Calculated properties

When C2Cl4N3P [Cmcm] is calculated with HSE06+D3, the computed minimum direct band gap is 4.971 eV.

When BiSb3Te3 [R-3m] is calculated with rVV10, the E_form is -0.12 eV per atom.

We ran HSE06 hybrid DFT on Ag2Pd5Se [I4mm] and found that its computed energy band gap is 0.00 eV.

When AlCuCo [P3m1] is calculated with EAM (force field) (remark: without LO-TO splitting), the highest optical phonon frequency at Γ is 305 cm⁻¹.